DFT results

compound	space group	case	method	result
tetragonal TaMn₂Ga	P4/mmm, no. 123	+3.6% biaxial strain in the (001) plane	GGA-PBEsol	local orbital moment on the most magnetic species 0.043 Bohr magnetons; strain energy E_s 26.32 meV atom⁻¹; average in-plane normal stress (+ tensile, − compressive) 9.425 GPa
monoclinic YWAs₃	P2₁/m, no. 11	-	r²SCAN	smallest first-neighbour distance of tungsten 2.360 Å; longest W–X distance (X = first-shell neighbor) 2.615 Å
orthorhombic Pd₆AlBi	Amm2, no. 38	-	r2SCAN+SOC	density of states within about 0.4 eV of the Fermi energy 0.430 states/eV per atom
monoclinic Na₃Mn₂BiO₆	C2, no. 5	-	DD-r2SCANH	calculated smallest direct gap 2.708 eV; largest atomic spin magnetic moment 3.767 Bohr magnetons
tetragonal Mn₂Co₃Pt₂Ni	I4̄m2, no. 119	-	HSE12	calculated band gap E_g 0.00 eV
orthorhombic CrFe₂Si₃	Cmmm, no. 65	-	r²SCAN	density of states within about 0.2 eV of the Fermi energy 0.287 states/eV per atom; spin polarisation in the vicinity of the Fermi level -6.14 %; G_H 108.3 GPa; modulus of elasticity (Hill average) 266.7 GPa; largest atomic spin magnetic moment 1.973 Bohr magnetons; local orbital moment on the most magnetic species 0.031 Bohr magnetons
tetragonal Rb₂AuBr₇	I4/mmm, no. 139	-	HSE	m_e* 0.46 mₑ
trigonal Pt₃Ga₂	P3̄m1, no. 164	-	GGA-PBEsol	enthalpy of formation -0.42 eV per atom